Computed values

| Compound | Symmetry | Case | Functional | Result |
|---|---|---|---|---|
| CoSiV | F-43m, cubic | under biaxial strain of -3% in the (001) plane, other dimensions fixed | SevenNet-l3i5 (machine-learned potential) | energy relative to the unstrained cell 39.20 meV/atom; mean in-plane stress, positive in tension -16.78 GPa |
| ordered InP0.5As0.5 | Cm, monoclinic | uniaxial strain ε = -1% along [100] | PBE | energy relative to the unstrained cell 0.655 meV/atom; uniaxial stress, positive in tension -0.733 GPa |
| ordered HgS0.2Se0.8 | R3m, rhombohedral | uniaxial strain ε = -2% along [0001] | PBEsol | energy relative to the unstrained cell 2.109 meV/atom; uniaxial stress, positive in tension -1.177 GPa |
| Al7Ni | C2/m, monoclinic | -0.75% (001) biaxial strain | r2SCAN | energy relative to the unstrained cell 0.942 meV/atom; mean in-plane stress, positive in tension -1.533 GPa |